{"compound": "perovskite PbTiO3", "system": "(110) film at +2% biaxial strain, space group P1, pseudocubic axes a ≤ b, single domain at 0 K and fixed strain", "method": "r2SCAN+rVV10 with PBEsol's Born charges and ε∞", "remark": "this method missed its lab check; the cell is polar, so this may be a frozen ferroelectric's response", "minimum principal static relative permittivity": 22.0, "intermediate principal value of the static permittivity tensor": 85.9, "maximum principal static relative permittivity": 191}
{"compound": "diarsenic triselenide (As2Se3)", "space_group": "C2/m, monoclinic", "system": "Au at an interstitial site (Au(i))", "method": "r2SCAN+rVV10", "net atomic charge of Au from Bader analysis, defect charge state +1 [e]": -0.01, "net atomic charge of Au from Bader analysis, defect charge state -1 [e]": -0.06}
{"compound": "niobium monophosphide (NbP)", "space_group": "I4_1md, tetragonal", "system": "freestanding 0.66 nm (112) film, 6 atomic layers thick, inequivalent surfaces, Nb-terminated top covered by an ordered fluorine overlayer at 3.4 atoms nm⁻²", "method": "r²SCAN", "remark": "not checked against measurements; magnetic here, unlike the bulk, perhaps spuriously", "fluorine adsorption energy ΔE_ads per adatom (referenced to ½ F2, negative if favorable, without zero-point correction) [eV]": -4.89}
{"compound": "hydroxylated MgO(111) with 13.1 bridging OH groups per nm²", "system": "band of the O-H stretch of hydrogen-bonded OH bonded to three Mg (3 modes per cell) at the reacting site after the step O-H* + HfCl4 → O-HfCl3* + HCl, cell area 0.9 nm²", "method": "GGA-PBEsol", "remark": "not checked against measurements; the product may have lower forms", "IR band intensity per simulation cell (electric field along the surface normal) [km/mol]": 300}
{"compound": "the aqueous cleavage of the Hf-O bond of Hf(OSiH3)2(OH)-OSiH3 (a cluster model of a silicate of Hf) by water", "system": "3 further explicit waters, in pure water, hydrolysis", "method": "PBE0-D3(BJ)/SMD//B3LYP-D4", "remark": "this method missed its lab check; includes the metal's uptake of water; the metal may hold too few waters; forms with a further bridge, which can be much lower, were left out", "ΔG_RC relative to isolated reactants (T = 25 °C) [kJ/mol]": -31.0, "activation free energy ΔG‡ for breaking the Hf-O bond at 25 °C (referenced to infinitely separated reactants) [kJ/mol]": 19.0, "free energy of the product complex with respect to the isolated reactants at 25 °C [kJ/mol]": -13.9}
{"compound": "reactant complex (RC) of the protolysis Sn(CH3O)Cl(g) + CH3OH(g) → Sn(CH3O)2(g) + HCl(g)", "system": "total electron spin 0", "method": "ωB97X-D3(BJ)", "H-Cl bond distance (bond that forms during the reaction) [Å]": 3.47, "bond order (Mayer) of the H–Cl bond formed on going from reactants to products": 0.00}
{"compound": "metallic silver (Ag)", "space_group": "Fm-3m, cubic", "system": "Hf_Ag at the (111) CTB", "method": "r2SCAN (VASP)", "remark": "this method missed its lab check; no larger than its uncertainty", "change in fault energy per 1% of sites, estimated for a dilute random solid solution [mJ/m²]": 0.3}
{"compound": "elemental ruthenium (Ru)", "space_group": "P6_3/mmc, hexagonal", "system": "random substitution of ruthenium by cobalt, concentration of 3.1 per 100 lattice sites, magnetic moments initialized parallel", "method": "LDA on PBEsol geometries", "average local moment magnitude [μB]": 0.00, "max. abs. site magnetic moment [μB]": 0.06}
{"compound": "vapor-phase ligand metathesis of CuI with TiCl4 giving CuCl and TiCl3I", "method": "PW6B95-D3(BJ)//ωB97X-D3(BJ)", "remark": "not checked against measurements", "H(products) − H(reactants) at 298 K [kJ/mol]": 53.0}
{"compound": "interstitial H at the (101) twin boundary in monoclinic HfO2", "system": "most stable interstitial site, charge +1, one solute atom per 0.82 nm²", "method": "r²SCAN", "remark": "not checked against measurements; no finite-size charge correction", "ΔE for moving the solute from an interstitial site in bulk HfO2 to the segregation site (negative = downhill) [eV]": -0.15}
{"compound": "single Mg adatom on clean GaAs(110)", "method": "r2SCAN+rVV10", "remark": "this method missed its lab check on metal adatoms", "energy change on adsorbing an isolated atom on the surface (negative if bound) [eV]": -1.631}
{"compound": "Ge dangling bond (backed by two Ge and one O) with added O near the interface of GeO2 on Ge(001)", "system": "d_int = 0.8 Å (in Ge, from interface #1)", "method": "r²SCAN", "remark": "one site in one model; the site was built around H, so may be tight; a lower structure may be missing; the passivant also bonds to other atoms; includes a wider rearrangement of the stack; not checked against measurements", "binding energy of O relative to a free O atom (positive if bound), charge state +1 before and after binding [eV]": 5.28, "binding energy of O relative to a free O atom (positive if bound), charge state 0 before and after binding [eV]": 4.93}
{"compound": "niobium disilicide (NbSi2)", "space_group": "P6_222, hexagonal", "system": "substitutional Zr on the Si site (Zr(Si))", "method": "r²SCAN", "remark": "not checked against measurements", "solution energy of Zr relative to bulk Zr and bulk Si [eV]": 1.86}
{"compound": "Al0.75Sc0.25N with dual cation substitution by Ca (8.33%) and Ti (8.33%) in the layered-hexagonal (h-BN-type) phase, layers held planar", "system": "0 GPa, Al28Sc12Ti4Ca4N48 quasirandom supercell, single configuration", "method": "r²SCAN", "remark": "not checked against measurements", "energy above the wurtzite phase [meV per formula unit]": 92.6}
{"compound": "atomic H adsorbed on Al/Cu-terminated η2-CuAl(001) (axes b < c < a)", "method": "rev-vdW-DF2", "remark": "this method missed its lab check", "formation energy w.r.t. H2 gas [eV]": -0.21}
{"compound": "beta-Si3N4", "space_group": "P63/m", "system": "Hf on Si's site next to a vacancy of N, on the N site with 3 Si neighbours at a mean 1.73 Å, net spin 0 μB at charge +1 and 1 μB at charge 0", "method": "HISS", "remark": "this method missed its lab check", "ε(0/+) − E_v [eV]": 2.60, "E_c − ε(0/+) [eV]": 4.03}
{"compound": "Cu/ML-WSe2 (single adatom) at 3% biaxial tension", "method": "transition-state theory on HSE06//r2SCAN+rVV10 with r2SCAN+rVV10's prefactor", "remark": "the same calculation in r2SCAN+rVV10 missed its lab check on barriers", "site-to-site jump frequency per path along the easiest direction at 25 °C [s⁻¹]": 3.5e+09, "site-to-site jump frequency per path along the easiest direction at 100 °C [s⁻¹]": 1.5e+10, "site-to-site jump frequency per path along the easiest direction at 250 °C [s⁻¹]": 8e+10, "site-to-site jump frequency per path along the easiest direction at 400 °C [s⁻¹]": 2e+11}
{"compound": "α-cristobalite SiO2(101) with a single-silanol density of 4.9 nm⁻²", "system": "band of the O-H stretch of OH bonded to Hf (the 2nd highest in wavenumber of 3 such; one mode per cell) at the reacting site before the step Hf-O-H* + Hf(NMe2)4 → Hf-O-Hf(NMe2)3* + HNMe2 (earlier: HfCl4 binds at O-H and loses Cl as HCl, then H2O replaces the grafted group's Cl with OH, releasing HCl (three times)), cell area 1.6 nm²", "method": "GGA-PBEsol", "mean length of the bonds involved in the stretch [Å]": 0.969}
{"compound": "amorphous oxide with a metal composition of In:Ga:Zn = 5:1:6", "system": "O atom (bonded to 3 In and 1 Zn; 3.80 Å from the defect) at an O vacancy holding one H (charge +1; as H on metal; the missing O was bonded to 3 In; nearest metals In at 2.1 Å, In at 2.3 Å, In at 2.5 Å, Zn at 3.4 Å and In at 3.5 Å)", "method": "HSE06 on r2SCAN geometries", "remark": "such values missed their lab check; a learned potential made the glass", "¹⁷O quadrupole coupling constant (C_Q) [MHz]": 3.08}
{"compound": "Zn/Sn co-doped rocksalt GaN with 16.7% Zn and 16.7% Sn on the cation sites", "system": "0 GPa, Ga32Zn8Sn8N48 quasirandom supercell, single configuration", "method": "r2SCAN+rVV10", "ECN(N)": 5.8, "mean N bond length [Å]": 2.138}
{"compound": "the reaction Co(CO)3(NO)* → Co(CO)3* + NO* on Si-terminated CoSi2(111) precovered with 2.7 N(CH3)2 per nm²", "system": "1.12 nm² cell", "method": "RPBE//rev-vdW-DF2", "remark": "any barrier to entering the layer is left out; DFT didn't follow the whole path", "saddle-point energy with respect to the gaseous reactant [eV]": 1.44}
{"compound": "monoclinic zirconium(IV) oxide", "system": "substitutional N on the O site adjacent to substitutional F on the O site (N(O)–F(O)), charge -1, spin 1/2, on the O site with 4 Zr at a mean 2.21 Å and the O site with 3 Zr at a mean 2.09 Å, about C1 symmetry, nucleus: F with 3 Zr at 2.18 to 2.31 Å, part of the defect, 2.18 Å from the atom with the most spin", "method": "r2SCAN on HSE06 geometries", "remark": "in a test radical the isotropic part was over 25% off the all-electron value", "isotropic part of the fluorine-19 hyperfine coupling [MHz]": 13.5, "¹⁹F dipolar hyperfine coupling T (A∥ = A_iso + 2T) [MHz]": 6.88}
{"compound": "4H-carborundum", "system": "substitutional Ga on the Si site adjacent to substitutional B on the Si site (Ga(Si)–B(Si)), 4H polytype, charge 0, C1 symmetry, local vibrational mode: the highest of 2, mostly of atoms other than the defect's B, in a phonon gap", "method": "HSE06 at r2SCAN's lattice", "remark": "its lab check passed, but had no case like this", "harmonic mode frequency ω (96-site supercell, Brillouin zone sampled at one point) [cm-1]": 700}
{"compound": "ScAl", "space_group": "Pm-3m, cubic", "system": "vacancy-assisted Sb migration, replacing scandium, with a scandium-site vacancy as its partner", "method": "r²SCAN", "remark": "not checked against measurements; the whole cell distorts, so it may depend on the cell's size; an upper bound; activation energies built on it missed their lab check", "E_m (3D) [eV]": 1.50, "maximum saddle-point energy of the dopant-moving jumps, with the lowest dopant–vacancy pair as zero [eV]": 1.31}
{"compound": "oxygen vacancy with incorporated nitrogen near the interface of amorphous SiO2 on amorphous InGaZnO4, model 2", "system": "distance from interface 1 into the amorphous InGaZnO4: 1.2 Å", "method": "HISS", "remark": "one site in one model; the defect moves or rebonds away from this site; a nearby site is lower; a lower state of another sort isn't counted; a lower structure may be missing; an unsure charge correction; its depth differs with its charge; not checked against measurements", "N binding energy with E_F at midgap of a-InGaZnO4 (free-atom reference, positive = bound) [eV]": 3.38}
{"compound": "amorphous Ga2O3", "system": "Ga atom (bonded to 5 O; 3.90 Å from the defect) at an O vacancy with one H 2.6 Å away (charge -1; as H on metal; the missing O was bonded to 4 Ga; the metals nearest to the vacant site are Ga at 1.5 Å, Ga at 1.8 Å, Ga at 2.3 Å, Ga at 2.3 Å and Ga at 3.3 Å)", "method": "r²SCAN", "remark": "not checked against measurements; a learned potential made the glass; metals trap two of the electrons; without the cell's charged background, about 0.2 eV higher per unit of positive charge; with the core hole its sign may differ", "Ga 1s XPS binding energy shift (initial-state approximation) referenced to the mean of all Ga sites in the defect-free film [eV]": -0.30, "ΔE_B(Ga 1s, initial state) with respect to the same site in the defect-free cell [eV]": -0.09}
{"compound": "Ga-Zn-O in the amorphous phase (Ga:Zn at. ratio 5:1)", "system": "Ga atom (bonded to 4 O; 3.92 Å from the defect) at an O vacancy holding two H (charge 0; as two H on metals; the missing O was bonded to 3 Ga; nearest metals Ga at 1.7 Å, Ga at 1.9 Å, Ga at 2.0 Å, Ga at 3.2 Å and Zn at 3.2 Å)", "method": "r²SCAN", "remark": "not checked against measurements; a learned potential made the glass; includes a lasting rearrangement of the glass; with the core hole its sign may differ", "Ga 1s XPS binding energy shift (initial-state approximation) referenced to the mean of all Ga sites in the defect-free film [eV]": -0.16, "ΔE_B(Ga 1s, initial state) with respect to the same site in the defect-free cell [eV]": -0.14}
{"compound": "In-Ga-O in the amorphous phase (In:Ga at. ratio 2:1)", "system": "In atom (neighbours O at 2.08, 2.12, 2.17, 2.20, 2.21 and 2.62 Å; nearest metal Ga at 3.13 Å; 2.52 Å from the defect) at an O vacancy (charge +2; the missing O was bonded to 3 In and 1 Ga; nearest metals In at 2.4 Å, Ga at 2.5 Å, In at 2.5 Å, In at 2.6 Å and Ga at 3.3 Å)", "method": "r²SCAN", "remark": "such values missed their lab check, which had only other elements; a learned potential made the glass; includes a lasting rearrangement of the glass", "¹¹⁵In quadrupolar coupling constant C_Q [MHz]": 284, "EFG asymmetry parameter η": 0.35}
{"compound": "2H-WS2", "space_group": "P63/mmc", "system": "Mo on W's site next to interstitial H, 2H polytype, at the measured lattice, charge 0, Cs symmetry, local vibrational mode: the 3rd highest of 4, a bend or wag of H across its bond to S", "method": "HSE", "harmonic frequency ω [cm-1]": 617}
{"compound": "supported Ag_3 cluster on bare RuO2(110)", "system": "most stable three-dimensional or standing geometry", "method": "GGA-PBEsol", "remark": "the slab's magnetism may be an artefact", "minimum Ag-Ag interatomic distance in the cluster [Å]": 2.60, "shortest bond length to surface O [Å]": 2.10, "net atomic charge summed over the cluster, Bader method [e]": 0.67, "μ_spin(cluster), Hirshfeld [μB]": 0.0, "cluster–support adhesion energy, E_adh (gas-phase cluster fixed in the adsorbed geometry as reference, positive for binding) [eV]": 3.67}
{"compound": "In-Ga-O in the amorphous phase (In:Ga at. ratio 1:5)", "system": "In atom (with a share of the trapped electrons; neighbours O at 2.11, 2.13, 2.18, 2.42 and 2.43 Å; nearest metal Ga at 2.63 Å; 3.1 Å from the defect) at interstitial H (charge -1; as a hydroxyl; nearest metals Ga at 2.5 Å, Ga at 2.5 Å, Ga at 2.6 Å, Ga at 2.6 Å and Ga at 2.9 Å)", "method": "r²SCAN", "remark": "not checked against measurements; a learned potential made the glass; metals trap two of the electrons, and in HSE06 such forms are almost never as stable as charge +1; includes a lasting rearrangement of the glass; without the cell's charged background, about 0.2 eV higher per unit of positive charge; with the core hole its sign may differ", "In 1s XPS binding energy shift (initial-state approximation) referenced to the mean of all In sites in the defect-free film [eV]": -0.11, "ΔE_B(In 1s, initial state) with respect to the same site in the defect-free cell [eV]": -0.30}
{"compound": "Al0.25Ga0.75N/GaN(0001) with the Al0.25Ga0.75N coherently strained to the substrate", "system": "Ga atom (bonded to 3 N at 1.95 to 2.00 Å; 1.9 Å from the defect's centre; 4.1 Å into the GaN from the interface at the N face (000-1) of GaN) at an N vacancy (charge 0; spin moment 1 μB; 3.6 Å into the GaN from the interface at the N face (000-1) of GaN) in a stack", "method": "HSE", "remark": "one small model of the interface; the alloy is an ordered stand-in", "q_IAO(Ga) in the ground state [e]": 0.62}